Calculated properties

| crystal | system | theory | mean distance from N to 2 Si neighbours (for the defect's N) [Å] |
|---|---|---|---|
| alpha-quartz SiO2 | N-Na pair (N_O–Na_i), charge state +1, C1 symmetry | RPBE at r²SCAN's lattice | 1.730 |